Simulation summary

Compound	Case	Method	Remark	¹⁷O QCC (C_Q) [MHz]
amorphous InGaZnO4 of low density (5.24 g/cm³)	O atom (bonded to 2 In and 1 Ga; 2.95 Å from the defect) at an O vacancy holding two H (charge +2; as one H on metal and a hydroxyl; the missing O was bonded to 2 In and 2 Zn; nearest metals In at 2.0 Å, In at 2.2 Å, Zn at 2.2 Å, Zn at 2.3 Å and Ga at 3.4 Å)	HSE06 on r2SCAN geometries	such values missed their lab check; a learned potential made the glass	5.49